## Ca<sub>2</sub>Ni<sub>3</sub>Ga<sub>4</sub> (Fmmm, no. 69)
DFT-r2SCAN results
density of states at the Fermi level: 0.50 per eV per atom

## Pd<sub>17</sub>Se<sub>15</sub> (Pm-3m, no. 221)
DFT-r2SCAN results
incompressibility: 109 GPa

## CrHfSe<sub>4</sub> (P2/m, no. 10)
r2SCAN+rVV10 results
G: 20.5 GPa
E: 52.6 GPa
Poisson's ratio σ: 0.28
density: 6.68 g/cm³
incompressibility K: 36.9 GPa
universal elastic anisotropy index: 2.2

## Hf8Zr3 (R-3m)
DFT-r2SCAN results
number of electrons outside the atoms per formula unit: 0.03

## Fe<sub>3</sub>V(PO<sub>4</sub>)<sub>4</sub> (Pm, no. 6)
r2SCAN+U results
incompressibility: 62 GPa

## Na3Pb2USe6 (C2/m, no. 12)
r2SCAN+rVV10 results
m<sub>e</sub>* at 11° from the (100) plane normal: 8.3 m0
electron effective mass along b: 12 m0
electron m* at 11° relative to the c axis: 12 m0

## Ti6NbRu5 (Immm)
DFT-r2SCAN results
unscreened free-carrier plasma energy ħω_p: 4.90 eV
minimum Drude plasma frequency over polarization directions: 4.49 eV
lowest-energy plasmon: 10.88 eV
solar absorptance of an opaque sample: 39 %
luminous transmittance of a 10 nm thick film: 12 %
spectral width of the hyperbolic regime: 0.00 eV

## KCaNdCl6 (P-31c)
r2SCAN+rVV10 shifted to the HSE06 gap results
long-wavelength refractive index: 1.65
high-frequency relative permittivity: 2.71
refractive index at 589 nm: 1.67
Δn(λ → ∞): 0.022
optical anisotropy Δn (589 nm): 0.024
Abbe number V<sub>d</sub>: 42